r²SCAN run on MgGaAl in F-43m finished: colour CIELAB (L*) = 83, colour CIELAB (a*) = -2, colour CIELAB (b*) = -11, colour CIELAB (C*) = 12
r²SCAN run on CaMg4Au in Pmma finished: shear modulus = 23.2 GPa, Young's modulus = 58.9 GPa, Poisson ratio = 0.27, density = 3.84 g/cm³, hydrostatic bulk modulus = 42.6 GPa, universal anisotropy index = 1.4
r2SCAN+rVV10 run on La3GaO in #221 finished: nearest neighbours (La–O) = 2.49 Å, nearest neighbours (La–Ga) = 3.53 Å
r2SCAN+U run on MgFeV(P2O7)2 in #1 finished: shear modulus = 44.6 GPa, Young's modulus = 111 GPa, Poisson ratio = 0.24, density = 3.06 g/cm³, hydrostatic bulk modulus = 65.6 GPa, universal anisotropy index = 0.71
r²SCAN run on CoMn2S4 in #227 finished: wavelength (dip in reflectance) = 650 nm, reflectance (dip in reflectance) = 26 %
r²SCAN run on CaCu5In2 in Immm finished: states at the Fermi level = 0.34 per eV per atom
r2SCAN+rVV10 run on Cs2NaAs in P63/mmc finished: elastic constant (C11) = 28.3 GPa, elastic constant (C12) = 11.4 GPa, elastic constant (C13) = 10.3 GPa, elastic constant (C33) = 15.7 GPa, elastic constant (C44) = 11.1 GPa
r²SCAN run on PtRhSnO6 in #102 finished: electrons per atom (filled shells, Sn 5p) = 0.8, band centre from the valence band top (filled shells, Sn 5p) = -5.43 eV, electrons per atom (filled shells, O 2p) = 4.9, band centre from the valence band top (filled shells, O 2p) = -4.11 eV
r2SCAN+U run on BiMnAlO5 in #55 finished: elastic constant (C44) = 76.9 GPa, elastic constant (C55) = 96.8 GPa, elastic constant (C66) = 96.9 GPa
r2SCAN+rVV10 run on KTc2O2F9 in #13 finished: other spins edge below the valence band top = 2.37 eV, other spins edge above the conduction band bottom = 0.25 eV
r²SCAN run on Mg5Ga12Al2 in C2/m finished: volume = 18.6 Å³ per atom
r²SCAN run on K5NaO3 in #12 finished: formation energy = -1.11 eV per atom